DFT results

| Compound | Space group | System | Theory | Remark | Formation energy [eV] |
|---|---|---|---|---|---|
| GaAl2P2Sb | No. 156 | neutral Ga monovacancy (V_{Ga}), vs. pure elements, 24 atoms/cell | PBEsol | doubtful | 3.22 |
| ZrTi3O8 | No. 8 | neutral O monovacancy (V_{O}) (site 7 of 8), vs. pure elements, 36 atoms/cell | SevenNet-0 (machine-learned potential) | - | 4.65 |
| TiTaSi4 | No. 38 | neutral Si-on-Ti antisite (Si_{Ti}), vs. pure elements, 30 atoms/cell | PET-OMAD-S (machine-learned potential) | - | 3.94 |
| NiTe2 | No. 205 | neutral Ni monovacancy (V_{Ni}), Te-rich case, periodic cell with 24 atoms | SevenNet-l3i5 (machine-learned potential) | - | 0.04 |
| andalusite (Al2SiO5) | - | neutral O monovacancy (V_{O}) (site 2 of 4), vs. pure elements, 32 atoms/cell | r2SCAN | doubtful | 6.22 |
| Zn2SSe | P3m1 | neutral Zn vacancy (next to 3 S and 1 Se), under +3% of biaxial strain in the (0001) plane, 36-atom cell, from the pure elements | SevenNet-l3i5 (machine-learned potential) | - | 3.13 |
| ZrO2 | No. 137 | neutral Zr self-interstitial (Zr_{i}), Zr-rich case, periodic cell with 24 atoms | PET-OMat-S (machine-learned potential) | - | 3.45 |
| Cd4SSe3 | No. 156 | neutral S self-interstitial (S_{i}), vs. pure elements, 32 atoms/cell | PET-OMat-S (machine-learned potential) | - | 1.25 |
| Ga6AsSb5 | No. 156 | neutral As-on-Ga antisite (As_{Ga}) (site 1 of 6), vs. pure elements, 36 atoms/cell | SevenNet-0+D3(BJ) (machine-learned potential) | - | 0.92 |
| D019 Mg3Sn | - | neutral Mg self-interstitial (Mg_{i}), Sn-rich case, periodic cell with 24 atoms | rSCAN | doubtful: it includes the strain energy of another functional's geometry | 1.81 |
| In4Ga3As4Sb3 | No. 1 | neutral Ga monovacancy (V_{Ga}) (site 2 of 3), vs. pure elements, 28 atoms/cell | PW91 | doubtful: it includes the strain energy of another functional's geometry | 2.01 |
| CdZn2S3 | P3m1 | neutral S vacancy (next to 3 Cd and 1 Zn), 24-atom cell, from the pure elements | PBE | - | 2.03 |